Simulation summary

MnFe2Co (P4mm) by rev-vdW-DF2 => mean density of states in a window of roughly ±0.2 eV centred on EF 0.795 states/eV per atom, mean Fermi velocity ⟨vF⟩ 2.246 10⁵ m/s, spin polarization P close to the Fermi level 52.37 %, max. atomic spin moment ms 2.584 μB
ordered BiSbSe0.5Te2.5 (C2/m), two-dimensional structure, number of layers: 3 by rev-vdW-DF2 => calculated direct band gap 0.268 eV
MoCrS2Se2 (P3m1) by LDA => calculated energy gap between occupied and unoccupied states 0.000 eV
In4AsP2N (P-42m) by PET-MAD-S 1.6 (machine-learned potential) => formation energy per atom -0.20 eV/atom